r²SCAN ΔSCF on HSE06 geometries gives an O atom (bonded to 2 Si at 1.62 Å with an angle of 128°; 3.1 Å from the defect's centre; 2.1 Å into the amorphous SiO2 from the interface) at an N dangling bond (backed by two Si) with O in place of the N (charge 0; 0.1 Å into the amorphous SiO2 from the interface) in a stack of nitridated SiO2 on Si0.75Ge0.25(110) strained to Si (remark: atoms' shifts narrowly missed their lab check; one small model of the interface) a change in the same atom's O 1s binding energy on introducing the defect of -0.26 eV.
r²SCAN ΔSCF on r²SCAN+rVV10 geometries predicts that an O atom (bonded to C; accepting an H bond from O) of intact adsorbed RuCpEt(CO)2 on hydroxylated (-111) face of monoclinic-phase ZrO2 bearing 4.5 bridging OH groups per square nanometer (at a coverage of 0.75/nm²) (remark: not checked against measurements) has a core-level O 1s binding-energy shift (relative to O bonded to C in gaseous RuCpEt(CO)2) of -0.27 eV, an initial-state part of the O 1s shift (relative to O bonded to C in gaseous RuCpEt(CO)2) of 0.83 eV and a final-state (screening) part of the O 1s shift (relative to O bonded to C in gaseous RuCpEt(CO)2) of -1.10 eV.
LAK ΔSCF on r²SCAN geometries predicts that an O atom (neighbours Ga at 1.82 Å (which has 4 O), Ga at 1.85 Å (4 O), Zn at 2.07 Å (5 O); 2.41 Å from the defect) at an O vacancy with one H 2.2 Å away (charge -1; as H on metal; the missing O was bonded to 2 Ga and 1 Zn; the metals nearest to the vacant site are Ga at 1.2 Å, Zn at 1.9 Å, Ga at 2.4 Å, Ga at 2.7 Å and Zn at 3.1 Å) in amorphous gallium-zinc oxide (2:1 Ga:Zn) (remark: not checked against measurements; a learned potential made the glass; metals trap two of the electrons; without the cell's charged background, about 0.2 eV higher per unit of positive charge) has an O 1s BE shift vs. mean O BE of the defect-free film of -0.44 eV.
LAK ΔSCF on r²SCAN geometries predicts that an O atom (of a hydroxyl; neighbours Ga at 1.85 Å (which has 4 O), Zn at 2.10 Å (4 O), Zn at 2.23 Å (3 O); H at 1.017 Å; 1.02 Å from the defect) at interstitial H (charge -1; as a hydroxyl; nearest metals Ga at 2.2 Å, Zn at 2.4 Å, Zn at 2.5 Å, Ga at 2.5 Å and Zn at 2.6 Å) in amorphous indium gallium zinc oxide with an atomic ratio of In:Ga:Zn = 1:2:1 (remark: a learned potential made the glass; metals trap two of the electrons, and in HSE06 such forms are almost never as stable as charge +1; includes a lasting rearrangement of the glass; without the cell's charged background, about 0.2 eV higher per unit of positive charge) has an O 1s BE shift vs. mean O BE of the defect-free film of 0.78 eV.
r²SCAN ΔSCF on HSE06 geometries predicts that an O atom (bonded to 2 Hf at 1.98 Å with an angle of 169°; 1.0 Å from the defect's centre; 2.4 Å into the amorphous HfO2 from the interface) at an O vacancy (charge 0; 1.9 Å into the amorphous HfO2 from the interface) in a stack of amorphous HfO2/amorphous InGaZnO4 heterostructure (remark: atoms' shifts narrowly missed their lab check; one small model of the interface; includes a wider rearrangement of the stack; atoms move off their sites; the carrier is trapped on other atoms nearby) has a change in the same atom's O 1s binding energy on introducing the defect of -0.20 eV.
LAK ΔSCF on r²SCAN geometries predicts that an O atom (neighbours Zn at 1.96 Å (which has 3 O), Ga at 2.03 Å (3 O), In at 2.13 Å (5 O), Zn at 2.19 Å (4 O); 2.96 Å from the defect) at an O vacancy (charge 0; the missing O was bonded to 2 In, 1 Ga and 1 Zn; nearest metals Ga at 1.6 Å, In at 1.9 Å, Zn at 2.3 Å, In at 2.7 Å and Ga at 3.0 Å) in amorphous indium gallium zinc oxide with an atomic ratio of In:Ga:Zn = 1:1:2 (remark: not checked against measurements; a learned potential made the glass; includes a lasting rearrangement of the glass) has an O 1s BE shift vs. mean O BE of the defect-free film of 0.08 eV.
PBEsol ΔSCF on HSE06 geometries gives an O atom (bonded to 4 Hf at 2.06 to 2.44 Å; 4.1 Å from the defect's centre; 2.8 Å into the amorphous HfO2 from the interface) at interstitial O (charge -2; 0.3 Å into the amorphous SiO2 from the interface) in a stack of amorphous HfO2/amorphous SiO2 heterostructure (remark: atoms' shifts narrowly missed their lab check; one small model of the interface; includes a wider rearrangement of the stack; atoms move off their sites) a change in the same atom's O 1s binding energy on introducing the defect of 0.06 eV, a ΔEB^initial(O 1s) vs. the same atom without the defect of -0.03 eV and a final-state (screening) contribution to the O 1s binding energy shift relative to the same atom in the defect-free structure of 0.09 eV.
HSE06 ΔSCF on r²SCAN geometries gives an O atom (of a hydroxyl; neighbours Zn at 1.99 Å (which has 4 O), In at 2.23 Å (6 O), In at 2.35 Å (5 O); H at 0.980 Å; 0.98 Å from the defect) at interstitial H (charge -1; as a hydroxyl; nearest metals Zn at 2.2 Å, Zn at 2.2 Å, Zn at 2.6 Å, In at 2.7 Å and In at 2.9 Å) in amorphous In-Zn oxide (In:Zn = 1:2) (remark: a learned potential made the glass; it may ionize in a larger cell; metals trap two of the electrons, and in HSE06 such forms are almost never as stable as charge +1; without the cell's charged background, about 0.2 eV higher per unit of positive charge) an O 1s BE shift vs. mean O BE of the defect-free film of 1.51 eV.